DFT results

## Ta2WRh (P4/mmm)
r2SCAN results
DOS at the Fermi level: 0.67 per eV per atom

## Y2NpO6 (P42/mnm)
r2SCAN shifted to the HSE06 gap results
long-wavelength refractive index: 2.03
optical dielectric constant: 4.13
refractive index n (λ = 589 nm): 2.08
Δn(λ → ∞): 0.103
optical birefringence at 589 nm: 0.108
Abbe value: 27